Calculated properties

Task: estimate the r²SCAN on HSE06 geometries result for a titanium-on-silicon substitution adjacent to nitrogen in an interstitial position in 4H-SiC (P6$_3$mc) (4H polytype, charge +2, spin 1/2, on the quasi-cubic site of Si, about Cs symmetry).
Answer: total net spin on carbon atoms 0.34 electrons, total net spin on nitrogen atoms 0.49 electrons, total net spin on silicon atoms 0.17 electrons and total net spin on titanium atoms 0.00 electrons